formula; space group; case; functional; remark; result
H3O⁺-mediated Si–O bond hydrolysis in SiF3–OSiH3 (SiO2 cluster model) in aqueous solution; -; extra explicit waters: 4, etchant: 1 M, mechanism: associative; B3LYP-D4/C-PCM; "this method missed its lab check; probably too high, as the hydronium must stay beside the bond"; free energy rise between the two structures that determine the ωB97M-V barrier (25 °C) 55.7 kJ mol⁻¹
F out-diffusion at Al-terminated NiAl(100); -; F adlayer at 4.5 at./nm² (3 at./cell), only the most weakly held atom starting below the surface, from its energetically preferred site within a depth of 2.15 Å to its preferred surface site; rev-vdW-DF2; "not checked against measurements; metastable, as a structure with another adatom moved lies lower; a lower minimum on the inner side makes the barrier from there higher; the saddle leads to a state with another adatom moved"; "ZPE-uncorrected overall barrier 0.68 eV; barrier zero-point correction ΔZPE -0.03 eV; kinetic prefactor (300 °C) 8.4e+12 s⁻¹"
amorphous SiO2 with an areal OH density of 4.1 groups/nm²; -; "reaction O-H* + O-Sb(NMe2)2* → (O)2Sb(NMe2)* + HNMe2 (later ligand exchange; following O-H* + Sb(NMe2)3 → O-Sb(NMe2)2* + HNMe2; the grafted Sb is bonded to one O of the surface), 1.45 nm² slab cell"; ωB97M-V//r2SCAN+rVV10; "r2SCAN+rVV10 missed its lab check on barriers; may be largely strain; one patch of a glass that a learned potential made"; "forward reaction barrier, E_a,fwd 0.27 eV; energy barrier of the reverse surface reaction, from adsorbed products 0.27 eV; overall energy barrier including desorption (largest rise from any state to a later one) 0.83 eV"
Ru(0001) with 1 ML of H in fcc sites; -; "N atom (bonded to 2 H and C, and to Ru of the surface; donating an H bond to O) of intact adsorbed (3-aminopropyl)triethoxysilane, coverage 0.63 × 10¹⁴ cm⁻²"; r2SCAN+rVV10; at best metastable, as a reacted form is lower; "r(N-H) 1.02 Å; r(N-C) 1.48 Å; adsorbate–surface N–Ru bond length 2.33 Å; H···O distance of the donated hydrogen bond 2.03 Å; vertical distance above the highest heavy atom of the adsorbate-free surface 2.5 Å"
first-order saddle point on the gas-phase ligand-exchange pathway from HfH3F + SiH4 to HfH4 + SiH3F; -; on the singlet potential energy surface; ωB97X-D3(BJ); -; "length of the forming Si–F bond 1.81 Å; forming-bond Si-F Mayer BO 0.59"
clean Au(111) surface after uptake of 20.6 Cl atoms/nm²; -; reaction Cl(g) → Cl(surface), lateral cell area of 0.87 nm²; RPBE//r2SCAN+rVV10; "r2SCAN+rVV10 missed its lab check; a lower structure may exist; a rebuilt layer, which a real surface needn't reach"; average reaction energy from zero to this coverage -1.55 eV
alpha-Al2O3; R-3c; Hf on Al's site next to Hf on Al's site, charge -1, spin 1/2, about Ci symmetry, nucleus: Al with 6 O at 1.85 to 1.99 Å, 3.57 Å from the atom with the most spin, mean of 2 alike; HSE; the isotropic part lacks core polarization; "isotropic component of the aluminum-27 hyperfine interaction 9.13 MHz; ²⁷Al anisotropic hyperfine constant b (A∥ = a + 2b) 0.58 MHz"
Ta4N3; I4/mmm; interstitial C, most stable site, C next to 6 Ta, C taken from diamond; r²SCAN; not checked against measurements; solution energy E_sol excluding zero-point energy -0.40 eV